Calculated properties

- ScZrGa (space group I4mm): HSE06 energy of formation -0.44 eV per atom
- CaAu2Sn2 (space group P2_1/m): PBEsol energy of formation -0.52 eV per atom
- Ti2Se (space group P6_3/mmc), with the lattice vectors of Hf2Se: r2SCAN mean distance to the nearest neighbour 2.756 Å, mean distance from the Ti site to its 6 nearest neighbours 2.891 Å
- CaCdVO4 (space group Cm): PBEsol lowest optical phonon at the zone centre (negative if imaginary) -93.63 cm⁻¹
- RhCuTe4 (space group P2/m): PBEsol density of states within about 0.2 eV of the Fermi level 0.444 states/eV per atom, shear modulus (Hill average) 27.37 GPa, Young's modulus (Hill average) 68.89 GPa, Poisson's ratio (Hill average) 0.259, longitudinal speed of sound in a polycrystal 3.261 km/s, transverse speed of sound in a polycrystal 1.861 km/s
- MoAlB4 (space group P6/mmm): r2SCAN (remark: without LO-TO splitting) top optical phonon 910 cm⁻¹
- VPtNi (space group P-6m2): vdW-DF energy of formation -0.35 eV per atom
- Sn3Pb3S2Se4 (space group C2): optB86b-vdW (remark: doubtful: it includes the strain energy of another functional's geometry) energy of formation -0.55 eV per atom